Simulation summary

According to PET-OMAD-S (machine-learned potential), the (11-20) facet of rhombohedral PbSiGe2 in No. 160 (8.3 Å thick layer) has a specific surface energy of 0.71 J/m². At the AM05 level, the (110) surface of Fe5PtNi4 in Pmmm (8.4 Å film) shows a WF of 4.79 eV. According to DFT (PBEsol), the (100) surface of CdBiS2Br in C2/m (19.9 Å film) has an electron affinity of 4.14 eV. According to DFT (PBE), a neutral N vacancy (site 8 of 8) in InGaAl2N4 in Cm (32-atom cell) has a mean radial shift ⟨Δr⟩ of the defect's first neighbours (negative if inward) of -0.047 Å and a maximum host-atom displacement Δr_max of 0.232 Å. According to HSE06@PBE, the (010) facet of orthorhombic Ge5Si in No. 44 (slab thickness 18.1 Å, H-passivated) has an electron affinity of 3.63 eV. According to r2SCAN meta-GGA, the (001) facet of MnP-type NiSi (13.8 Å thick layer) has an electronic density of states near the Fermi level (within about 0.2 eV) of 0.389 states/eV per atom. According to DFT-LDA, a freestanding sheet of CoBr2 has a magnetization M of 1.00 μB/atom. At the HSE06@PBE level, the (010) facet of orthorhombic AgAlO2 in No. 33 (3.4 Å thick layer) shows an electron affinity of 4.32 eV.